Calculated properties

Al-doped rutile TiO₂ with 2 Al replacing Ti and 1 O vacancy per 16 formula units, most stable configuration found, (001)-oriented film, +2% in-plane biaxial strain, Cm symmetry, axes of the ideal rutile cell, a ≤ b, monodomain, fixed strain, 0 K
functional: PBEsol
remark: the same calculation in r2SCAN+rVV10 missed its lab check; the rutile cell can't hold a distortion that may lower it; a very soft mode makes the permittivity uncertain normal to the film; the cell is polar, so this may be a frozen ferroelectric's response; undoped rutile TiO2 comes out much too soft
Tr(ε_static)/3: 275
total (electronic + ionic) out-of-plane dielectric constant: 281
a-axis static dielectric constant: 271
static relative permittivity along the b axis: 271
static relative permittivity along the c axis: 281

TiO₂ with a rutile-type crystal structure, (110) film at +0.5% biaxial strain, space group Imma, the ideal rutile cell's axes a ≤ b, single domain at 0 K and fixed strain
functional: r2SCAN+rVV10 with PBEsol's Born charges and ε∞
remark: this method missed its lab check; its symmetry isn't settled; undoped rutile TiO2 comes out much too soft
Tr(ε_static)/3: 331
total (electronic + ionic) out-of-plane dielectric constant: 215
a-axis static dielectric constant: 234
static relative permittivity along the b axis: 234
static relative permittivity along the c axis: 530

rock-salt-structured MgO with Mg-site Be substitution (8 in 16 f.u.), most stable configuration found, fully relaxed, P1 symmetry, pseudocubic a ≤ b ≤ c, clamped single-domain values at 0 K
functional: PBEsol
remark: the same calculation in r2SCAN+rVV10 missed its lab check; the rock-salt cell is probably only metastable; the rock-salt cell is far from its ideal form; r2SCAN+rVV10 misses the rise in permittivity seen in real (Be,Mg)O films
Tr(ε_static)/3: 9.60
a-axis static dielectric constant: 10.0
static relative permittivity along the b axis: 9.78
static relative permittivity along the c axis: 9.02

polar o-HfO₂ with 12.5% of the cations replaced by Y and 3.12% of the O sites left vacant as compensation, (001) growth plane, 0% biaxial strain, disorder represented by a single quasi-random Hf₂₈Y₄O₆₂ supercell
functional: PBEsol
remark: not checked against measurements
mean static dielectric constant at fixed strain: 23.2
through-thickness static dielectric constant at fixed strain: 25.8
mean electronic dielectric constant: 4.97
ε_a at fixed strain (static, long axis): 20.1
static relative permittivity ε_r along the b axis at constant strain: 23.7
ε_cc(0) at fixed strain, c being the polar axis: 25.8

Gd-substituted m-phase ZrO₂ (P21/c) with a Gd cation fraction of 12.5% and a compensating O-vacancy fraction of 3.12%, ε_xx = ε_yy = +2% referred to the polar phase's (111) plane, this phase's own lowest-energy orientation, one SQS realization, Zr₂₈Gd₄O₆₂
functional: r²SCAN
remark: not checked against measurements
mean static dielectric constant at fixed strain: 21.2
static ε^S_33 in the film frame, long axis at ~55° and twofold axis at ~55° to the film normal, normal within the obtuse monoclinic angle: 21.5
mean electronic dielectric constant: 4.83
lowest principal static dielectric constant at constant strain: 18.2
second-largest principal static permittivity at constant strain: 21.9
largest eigenvalue of the static dielectric tensor at fixed strain: 23.5

perovskite SrTiO3 with 1 Al for Ti and 1 Ta for Ti in 4 formula units, lowest arrangement found, stress-free, space group P4/m, pseudocubic axes a ≤ b ≤ c, single domain at 0 K and fixed strain
functional: r2SCAN+rVV10 with PBEsol's Born charges and ε∞
remark: this method missed its lab check; functionals disagree over twofold along one direction; omits the quantum motion that keeps real SrTiO3 non-polar
Tr(ε_static)/3: 99.1
a-axis static dielectric constant: 60.9
static relative permittivity along the b axis: 60.9
static relative permittivity along the c axis: 176

CaZrO₃ crystallized in a perovskite lattice, pseudomorphic (001) layer, in-plane strain ε_xx = ε_yy = +2%, P21/m, pseudocubic axes b ≥ a, one domain, constant-strain conditions at 0 K
functional: PBEsol
remark: not checked against measurements
Tr(ε_static)/3: 73.3
total (electronic + ionic) out-of-plane dielectric constant: 28.9
a-axis static dielectric constant: 50.3
static relative permittivity along the b axis: 141
static relative permittivity along the c axis: 28.8

tetragonal (P42/nmc) HfO2 with Mn on 9.38% of the cation sites and compensating vacancies on 4.69% of the O sites, stress-free, one quasi-random Hf29Mn3O61 cell
functional: PBEsol
remark: the same calculation in r2SCAN+rVV10 missed its lab check; the tetragonal cell is distorted, and is tetragonal only on average
mean static dielectric constant at fixed strain: 26.8
lowest principal static dielectric constant at constant strain: 25.3
second-largest principal static permittivity at constant strain: 27.3
largest eigenvalue of the static dielectric tensor at fixed strain: 27.7